Computed values

formula  symmetry  system  functional  remark  F–Hf nearest-neighbour bond length for charge +3 [Å]
ordered Hf₀.₅Zr₀.₅O₂  P-1, no. 2  F interstitial, alloy with ordered site occupancies  r2SCAN  the guest may have taken a host atom's site  2.15